crystal  space group  case  functional  remark  result
Ru(0001), with a quarter layer of O in hcp hollows (2×2)  -  Al atom (bonded to 2 C, and to O and Ru of the surface) of intact adsorbed AlHMe2, coverage 0.99 per nm²  r2SCAN+rVV10  partly dissociated, with a bond stretched by over 18%; at best metastable, as a reacted form is lower  bonded Al–C distance 1.96 Å; Al–O bond length to the surface 1.87 Å; Al–Ru bond length to the surface 2.96 Å; height along the surface normal, measured from the adsorbate-free slab's topmost heavy atom 1.3 Å
α-quartz SiO₂  No. 154  point defect Mg(Si), most stable configuration of each charge state  HSE06  the supercell may bias an open shell's anisotropy; not checked against measurements  ΔE_form at ε_vol = -1.5% (hydrostatic), q = -1, E_F at VBM 47 meV; ΔE_form at ε_vol = +1.5% (hydrostatic), q = -1, E_F at VBM -49 meV; formation enthalpy change of the defect in charge state -1 with -2% equibiaxial strain in the (001) plane, Fermi energy at the valence-band edge 159 meV; formation enthalpy change of the defect in charge state -1 with +2% equibiaxial strain in the (001) plane, Fermi energy at the valence-band edge -177 meV; E_form(ε = -1%) − E_form(ε = 0), uniaxial σ ∥ [100], q = -1, E_F = E_V, lowest-energy orientation 3 meV; E_form(ε = +1%) − E_form(ε = 0), uniaxial σ ∥ [100], q = -1, E_F = E_V, lowest-energy orientation -71 meV
a-InGaZnO₄ (cooling rate 270 K/ps)  -  O atom (bonded to 1 Ga and 3 Zn; to 1 In and 3 Zn without the defect; 2.50 Å from the defect) at an O vacancy (charge 0; the missing O was bonded to 2 In and 1 Ga; nearest metals Ga at 1.1 Å, In at 2.0 Å, In at 3.0 Å, Zn at 3.2 Å and In at 3.6 Å)  r2SCAN  not checked against measurements; a learned potential made the glass; includes a lasting rearrangement of the glass; with the core hole its sign may differ  initial-state ΔBE(O 1s) vs. the O mean in the defect-free film -0.20 eV; initial-state O 1s core-level binding energy shift relative to the same atom in the defect-free structure -0.15 eV
H-covered Si(100)-p(2×1) with all dimers doubly occupied (one H per dimer Si)  -  C atom (in C10H10Ni; bonded to H, 2 C and Ni; one of 8 alike) of reacted NiCp2 (inserted into a surface Si-Si bond), adsorption density 0.85 nm⁻²  HSE06 ΔSCF on r2SCAN+rVV10 geometries  not checked against measurements; other products may be lower  C 1s chemical shift referenced to the carbon atom bonded to 4 H in the free CH₄ molecule -1.56 eV
bare (0001) surface of α-Al₂O₃  -  band of the Si-O stretch of O bonded to three Al and Si (mixed with the skeletal bend at Al bonded to six O; symmetric Al-O stretch of O bonded to three Al and Si; one mode per cell) at the reacting site after the step SiMe3(NMe2) → SiMe3* + NMe2*, lateral cell size 1.4 nm²  r2SCAN+rVV10  the product may have lower forms  average length of the bonds undergoing the stretching vibration 1.769 Å; Cartesian IFC between the bonded atoms in the bond direction 9.1 eV/Å²
fluorinated monoclinic HfO2(-111), with 18.3 F per nm²  -  surface Hf atom (bonded to 3 O and 4 F; 2.2 Å below the surface's top heavy atom; one of 3 alike)  PBEsol ΔSCF on r2SCAN+rVV10 geometries  its lab check passed, but had no case like this; the surface is metastable, as it has a lower form; less sure for a transition metal in a compound  Hf 4f7/2 core-level shift with respect to the substrate line 0.90 eV
bare (110) face of molybdenum  -  bis(ethylcyclopentadienyl)ruthenium adsorbed on a full inhibitor layer of ethanol (bound by EtOH → C2H5O* + ½ H2; 5.9 per nm²), at a gas pressure of 10 Pa, in a 1.54 nm² simulation cell  transition-state theory on r2SCAN+rVV10  not checked against measurements; with estimated vibrations  base-10 logarithm of the equilibrium fractional coverage of the intact adsorbate at 250 °C, without reactions -8.6
clean TiN (100) facet  -  dichlorobis(cyclopentadienyl)hafnium adsorbed, lateral cell area: 1.16 nm²  transition-state theory on rev-vdW-DF2//r2SCAN+rVV10  not checked against measurements  k_B T² d ln k_des/dT for molecular desorption at 250 °C 0.95 eV; log10(k_des/s⁻¹) for molecular desorption at 150 °C 6.0; log10(k_des/s⁻¹) for molecular desorption at 250 °C 8.2; log10(k_des/s⁻¹) for molecular desorption at 350 °C 9.7; log10(k_des/s⁻¹) for molecular desorption at 450 °C 10.7
the aqueous reaction HF + Si(OH)3(OSi(OH)3) → SiF(OH)3 + Si(OH)4  -  undissociated molecules at 1 mol/L in pure water, no explicit solvent  PBE0-D3(BJ)/SMD//B3LYP-D4  checked against only a few measurements; the continuum hydrates HF too weakly  Gibbs free energy change for the reaction at 25 °C -32.7 kJ/mol